The band of the antisymmetric C-H stretch of CH3 bonded to Pt (6 modes per cell) at the reacting site after the step Pt(MeCp)Me3 → C9H15Pt* + H* (Pt(MeCp)Me3 dissociates at a C-H bond of the ring's methyl) on O/Ir(111) at θ = 1/4 ML, fcc hollow sites, (2×2) (computational cell 1.0 nm² in area) was studied in r2SCAN+rVV10 (remark: such values missed their lab check in r2SCAN+rVV10; the product may have lower forms), where its harmonic wavenumber of the band's lowest mode equals 3092 cm-1 and its harmonic wavenumber of the band's highest mode equals 3135 cm-1.